Simulation summary

C15 Zn2Hf, Hf-site Nb, 1 in 8 | DFT (PBEsol) | density of states within about 0.4 eV of the Fermi level 0.905 states/eV per atom
LaCuOSe (space group P4/nmm), (100) surface, 6.0 Å film | HSE06 hybrid DFT | computed smallest direct gap 1.872 eV [lab value: bulk LaCuOSe (ZrCuSiAs type, P4/nmm): band gap = 2.8 eV]
Cu3Zn (space group Pmmm), (110) surface, 8.4 Å film | MACE-MPA-0 (machine-learned potential) | surface energy 1.05 J/m²
ZnMg3Te4 (space group P6_3mc) | PET-MAD-S 1.6 (machine-learned potential) | volume 32.4 Å³ per atom
W4Se5Te3 (space group P1), neutral vacant Se site (site 3 of 5), 24-atom cell | rVV10 | mean outward shift of the defect site's first shell of neighbours -0.111 Å | largest shift of a host atom 0.191 Å
CoMnLa2Si2 (space group P-4m2) | DFT (PBEsol) (remark: doubtful) | density of states within about 0.4 eV of the Fermi level 0.852 states/eV per atom
α-cristobalite silica | DFT (PBEsol) | lattice constant a 5.014 Å | density 2.276 g/cm³ | mean distance to the nearest neighbour 1.630 Å | shortest distance between two atoms 1.630 Å [lab value: a = 4.97, c = 6.94 Å (low-cristobalite), density = 2.26 g/cm³ (cristobalite, X-ray density, phase in fly ash sintered at 1200 C, X-ray diffraction)]
FeMgF4(0 1 0) (space group Cmmm), 6.8 Å film | DFT (PBEsol) | largest spin moment on one atom 3.554 μB